Calculated properties

[HSE06+D3(BJ)] Br6MgV2 (space group #12) (remark: not the ground state; doubtful): m_e* = 0.84 m_0
[DFT-PBEsol] InLi5O4 (space group #12): m_e* = 0.52 m_0
[r2SCAN+D3(BJ)] AgAlCaMgS4 (space group #82): m_e* = 0.28 m_0
[DFT-r2SCAN] AgH6Rb2Rh (space group #164): m_e* = 0.76 m_0
[DFT-r2SCAN] Na2S2Sr (space group #164): m_e* = 0.30 m_0
[DFT-r2SCAN] Cd2S2Se2Sn (space group #42): m_e* = 0.21 m_0
[r2SCAN+SOC] Rb2HfCl2I4 (space group C2/m) (remark: doubtful): m_e* = 1.56 m_0
[MS0] Al2CaO8Si2 (space group #147): m_e* = 0.47 m_0
[DFT-PBEsol] BaSr3AsSbBr2 (space group Pm) (remark: doubtful): m_e* = 0.39 m_0
[DFT (LDA)] ordered In0.5Al0.5P0.25Sb0.5As0.25 (space group #5): m_e* = 0.07 m_0
[DFT-r2SCAN] CaOSeZn (space group #186): m_e* = 0.23 m_0
[DFT-r2SCAN] BiI6InNa2 (space group #146) (remark: doubtful): m_e* = 0.63 m_0
[r2SCAN+D3(BJ)] CdS3Sr2 (space group #71): m_e* = 0.30 m_0
[DFT-HSE06] InAl3PSb3 (space group R3m): m_e* = 0.19 m_0
[r2SCAN+D3(BJ)] CdCl3FKRb (space group #44): m_e* = 0.48 m_0
[PBEsol+D3(BJ)] P2S3 (space group #62): m_e* = 0.34 m_0
[DFT-r2SCAN] Al3TaO7 (space group C2221): m_e* = 1.15 m_0
[rev-vdW-DF2] PbSb2O6-type CaO6Sb2, biaxially strained by -4.5% in the (0001) plane: m_e* = 0.42 m_0
[DFT-PBEsol] CaHfK2S4 (space group #10): m_e* = 0.53 m_0
[mBJ] perovskite KMgF3 (space group Pm-3m): m_e* = 0.60 m_0
[DFT-r2SCAN] AsO6SbSn (space group #149): m_e* = 0.34 m_0
[AK13] InKS2 (space group #119): m_e* = 0.53 m_0
[DFT-PBEsol] ordered MgS0.25Se0.25Te0.5 (space group #38): m_e* = 0.22 m_0
[AM05] CaKRbSe4Zn2 (space group #8): m_e* = 0.22 m_0
[DFT-r2SCAN] ordered Cs0.5Rb1.5Se (space group #115): m_e* = 0.34 m_0
[DFT-r2SCAN] NaRhSe2 (space group #166): m_e* = 0.31 m_0
[r2SCAN+rVV10] AgCuS4W (space group #23): m_e* = 1.47 m_0
[DFT-r2SCAN] Cl5Cs2In (space group #107): m_e* = 0.67 m_0
[DFT-r2SCAN] Ba2SrWO6 (space group I4/m): m_e* = 0.84 m_0
[DFT-r2SCAN] ordered Ba0.2Sr0.2Ca0.6O (space group #8): m_e* = 0.56 m_0
[DFT-r2SCAN] LuO3Y (space group #10): m_e* = 0.54 m_0
[DFT-r2SCAN] AlAs3BIn (space group #8) (remark: doubtful): m_e* = 0.28 m_0